[DFT-HSE06] SbNbO4 (space group Cmc21), -1.6% biaxial strain parallel to (001): lowest q = 0 optical phonon frequency ν_opt (minus sign if imaginary) = 67.96 cm^-1
[r²SCAN+D3(BJ)-ATM] Ag3PS4 (space group Pmn21), +1% biaxial strain parallel to (001): strain energy = 1.114 meV per atom, mean in-plane stress σ∥ (positive = tensile) = 0.877 GPa
[rev-vdW-DF2] Cr2NiPtN (space group P4/mmm): D(E) averaged from about 0.4 eV below to about 0.4 eV above EF = 1.150 states/eV per atom, spin polarisation in the vicinity of the Fermi level = 28.09 %, maximum site-projected spin moment = 1.847 μB
[DFT-HSE06] Nb2MoPt (space group Fm-3m): heat of formation = -0.26 eV atom⁻¹
[DFT-PBEsol] PdRh3 (space group P-6m2): basal-plane resistivity scaling figure of merit (ρ0λ) = 4.699 10⁻¹⁶ Ω m², c-axis resistivity–mean free path product = 4.358 10⁻¹⁶ Ω m²
[DFT-PBEsol] Sr2Pd2Au2Si3Ge (space group C2): atomic volume = 19.0 A^3/atom
[DFT (LDA)] NbO (space group Pm-3m), +1% biaxial strain parallel to (110): D(E) averaged from about 0.2 eV below to about 0.2 eV above EF = 0.386 states/eV per atom, strain energy = 3.625 meV per atom, mean in-plane stress σ∥ (positive = tensile) = 5.067 GPa
[rSCAN] Cu2AuZn3 (space group P4/mmm): atomic volume = 13.6 A^3/atom
[DFT-HSE06] BaCaHg2Al2 (space group P-3m1): lowest q = 0 optical phonon frequency ν_opt (minus sign if imaginary) = 56.84 cm^-1
[DFT-r2SCAN] Ga7P3AsSb3 (space group R3m), using the In7P3AsSb3 cell parameters: mean distance to the closest neighbouring atom = 2.609 Å, mean distance between the gallium site and the 4 closest atoms = 2.694 Å
[HSE06+BSE] ordered Rb0.5K0.5Br (space group Fm-3m): refractive index at 589 nm including excitonic effects = 1.893
[DFT-PBEsol] ZnMoN2 (space group P63/mmc), -1.5% biaxial strain in the (10-10) plane: lowest q = 0 optical phonon frequency ν_opt (minus sign if imaginary) = 77.04 cm^-1
[DFT-HSE06] HfAg2 (space group P4/nmm) (remark: doubtful): D(E) averaged from about 0.2 eV below to about 0.2 eV above EF = 0.235 states/eV per atom
[HISS] RuIn3 (space group P42/mnm), +1.6% uniaxial strain parallel to [110]: calculated energy gap = 0.55 eV
[DFT-PBEsol] PtNi5 (space group P-6m2), -0.75% biaxial strain in the (0001) plane: lowest q = 0 optical phonon frequency ν_opt (minus sign if imaginary) = 52.06 cm^-1
[r²SCAN+SOC] VGa (space group Cmcm), +1.5% (001) biaxial strain, out-of-plane dimension fixed: D(E) averaged from about 0.2 eV below to about 0.2 eV above EF = 0.501 states/eV per atom, mean Fermi speed = 2.894 10⁵ m/s, strain energy = 6.527 meV per atom, mean in-plane stress σ∥ (positive = tensile) = 4.782 GPa